{"formula": "the gas-phase abstraction HfI4 + SiCl3 → HfI3 + SiCl3I", "xc": "transition-state theory with Eckart tunneling on ωB97M-V//ωB97X-D3(BJ)", "remark": "not checked against measurements; part of the path wasn't followed, so the barrier may be higher; strong spin-orbit coupling is left out", "log10 of the reaction probability per collision (100 °C, high-pressure limit)": -8.1, "log10 of the reaction probability per collision (200 °C, high-pressure limit)": -7.4, "log10 of the reaction probability per collision (300 °C, high-pressure limit)": -7.0, "log10 of the reaction probability per collision (400 °C, high-pressure limit)": -6.7}
{"formula": "single Cs atom on freestanding 1T-TiS2 monolayer with one S vacancy in the top S layer", "xc": "HSE06+rVV10 on r2SCAN+rVV10 geometries", "remark": "not checked against measurements", "barrier to pass through the sheet from where it lands (from above) [eV]": 6.31, "barrier to pass through the sheet from where it lands (from below) [eV]": 6.22}
{"formula": "quartz-type germanium oxide", "case": "H at an interstitial site (H_i), N↑ − N↓ equivalent to 0 μB at q = +1 and 1 μB at q = 0", "xc": "HISS", "remark": "one charge is never the lowest (negative U); the carrier changes its orbital on the way; such barriers missed their lab check, and real ones can be far lower", "classical capture barrier from the configuration-coordinate curves (hole capture at charge 0) [eV]": 2.22}
{"formula": "[Cu(C4H2O4)(H2O)2]- (solvent: water)", "case": "T-shaped, singlet, ligand bound by 1 carboxyl O; ligand, in any protonation state: maleate", "xc": "ωB97M-V/SMD//B3LYP-D4 with no outer waters", "intrinsic atomic orbital charge on Cu [e]": 0.72, "intrinsic atomic orbital charge on the maleate ligand [e]": -1.77, "mean intrinsic atomic orbital charge per water ligand [e]": 0.03, "intrinsic atomic orbital charge on the most positive H [e]": 0.441}
{"formula": "reaction AlCl3* → AlCl2* + Cl* on Al-terminated θ-CuAl2(001) precovered with 2.2 hfac per nm²", "case": "1.83 nm² cell, hfac: hexafluoroacetylacetonate", "xc": "rev-vdW-DF2", "remark": "this method missed its lab check on clean surfaces' barriers; the surface itself rearranges; counts from the reactant's rearranged layer; the search may have missed a lower arrangement of the layer", "energy of the transition state relative to the gas-phase reactant [eV]": -0.82}
{"formula": "rhombohedral barium titanium oxide", "sg": "R3m, #160", "case": "Nb atom occupying a Ti lattice site (Nb_Ti), Δμi = 0 for all elements, relative to the elemental phases", "xc": "r2SCAN with HSE06 band edges", "remark": "not checked against measurements", "formation energy with Fermi level in mid gap [eV]": -0.07, "most stable charge with Fermi level in mid gap [e]": 1}
{"formula": "Ga DB (N_3 back-bonds) with added H near the Al2SiO5/GaN(0001) interface", "case": "0.8 Å into the GaN from its (0001) gallium-face interface with Al2SiO5 (interface 1)", "xc": "hybrid DFT (HSE06)", "remark": "one site in one model; a lower structure may be missing; not checked against measurements", "binding energy (positive if bound) relative to interstitial H 5.1 Å into the GaN (Fermi level at mid-gap of GaN) [eV]": 0.50, "binding energy (positive if bound) relative to interstitial H 5.1 Å into the GaN (Fermi level at the CBM of GaN) [eV]": 2.54}
{"formula": "bare AlN(10-10) surface", "case": "N atom (in C8H24N4Ta; bonded to 2 C and Ta, and to Al of the surface; one of 2 alike) of reacted Ta(NMe2)5 (split into C8H24N4Ta (on Al and N) and C2H6N (on Al)), areal coverage of 0.59 per square nanometer", "xc": "r2SCAN+rVV10", "remark": "other products may be lower", "shortest bond length N-C [Å]": 1.48, "longest bond length N-C [Å]": 1.49, "bond length N-Ta [Å]": 2.26, "bond length N-Al (to the surface) [Å]": 2.00, "height above the adsorbate-free surface's top heavy atom [Å]": 1.9}